Simulation summary

- Co3Nb2Pd (space group #5): PBEsol (remark: doubtful: the cell and its end members may not have kept one structure) energy of mixing from NbPd2 and NbCo2 in the Immm structure 67.54 meV/atom